CuBe<sub>2</sub>GaTe<sub>4</sub> (I-42m) by r2SCAN+rVV10 => mean phonon frequency (Cu) 139 cm-1, mean phonon frequency (Be) 415 cm-1, mean phonon frequency (Ga) 172 cm-1, mean phonon frequency (Te) 121 cm-1